Simulation summary

[PBEsol] monoclinic (P21/c) HfO2 with Sc on 6.25% of the cation sites and compensating vacancies on 1.56% of the O sites, clamped to the polar phase's (111) plane at +2% biaxial strain, in its own lowest orientation, one quasi-random Hf30Sc2O63 cell (remark: not checked against measurements): energy above the polar Pca2_1 film = -18.5 meV per formula unit
[r2SCAN+rVV10] polar orthorhombic (Pca21) ZrO2 with Ga on 6.25% of the cation sites and compensating vacancies on 1.56% of the O sites, epitaxial constraint: polar phase (111), biaxial strain +3%, orientation of lowest energy for this phase, 1 SQS, Zr30Ga2O63 (remark: not checked against measurements; the polar phase is strongly distorted; the best-oriented polar phase is strongly distorted): energy above the polar Pca2_1 film = 0.0 meV per formula unit